DFT results

## tetragonal Mg6CuGaO8 (P4/mmm, No. 123), neutral O vacancy (next to 2 Cu and 4 Mg), periodic cell with 32 atoms
PBEsol results
density of electronic states g(E) within roughly 0.4 eV on either side of the Fermi level: 0.004 states/eV per atom

## tetragonal MgYSn2 (P4/mmm, No. 123), Li substitutional on Mg, 1 of 8 replaced
SevenNet-0 (machine-learned potential) results
substitution energy E_sub: -0.38 eV